substitutional Ga on the As site near the interface of Al2O3 on cation-terminated In0.5Ga0.5As(001), in In0.5Ga0.5As, 7.9 Å from Al2O3/In0.5Ga0.5As interface 2, lower cation-terminated In0.5Ga0.5As(001) face, site coordinated by 2 Ga and 2 In by HSE06 hybrid DFT (remark: one site in one model; this method missed its lab check) => transition level above valence band of In0.5Ga0.5As (0/-1) 0.42 eV, transition level below conduction band of In0.5Ga0.5As (0/-1) 0.10 eV, transition level above valence band of amorphous Al2O3 (0/-1) 2.30 eV, transition level below conduction band of amorphous Al2O3 (0/-1) 3.14 eV